Simulation summary

We ran HSE12s on NiCo3Al2 (P4/mmm) (remark: doubtful: the cell isn't fully relaxed) and found that its density of states within about 0.4 eV of the Fermi level is 0.285 states/eV per atom, its spin polarisation near the Fermi level is -28.16 % and its largest spin moment on one atom is 1.955 μB.
We ran r2SCAN meta-GGA on orthorhombic Rh₅In₆ (Immm) and found that its density of states within about 0.4 eV of the Fermi level is 0.398 states/eV per atom.
We ran r2SCAN meta-GGA on W substituting for Nb (site 1 of 2) in NbMo3N4 (P3m1) (16.7% W) and found that its density of states within about 0.4 eV of the Fermi level is 0.352 states/eV per atom.
When an antimony substitutional on selenium (SbSe) (next to 1 Mo and 2 Nb) in monoclinic NbMo₃S₆Se₂ (Pm) (1 in 4) is calculated with optB88-vdW, the density of states within about 0.4 eV of the Fermi level is 0.255 states/eV per atom.
We ran r2SCAN meta-GGA on a zinc substitutional on iron (ZnFe) (site 2 of 5) in trigonal Fe₅Co (P3̄m1) (10% Zn) (remark: doubtful: the cells may be in different spin or electronic states, so their differences needn't come from the stated change) and found that its density of states within about 0.4 eV of the Fermi level is 0.951 states/eV per atom.
When P substituting for S (3-fold site) in Bi3S4 (R-3m) (1 in 16) is calculated with rVV10, the density of states within about 0.4 eV of the Fermi level is 0.323 states/eV per atom.
We ran DFT-LDA on hexagonal NbNi₇ (P6̄m2) and found that its density of states within about 0.4 eV of the Fermi level is 1.419 states/eV per atom.
When AgCuNiSn (R-3m) is calculated with DFT (PBEsol), the density of states within about 0.4 eV of the Fermi level is 0.419 states/eV per atom.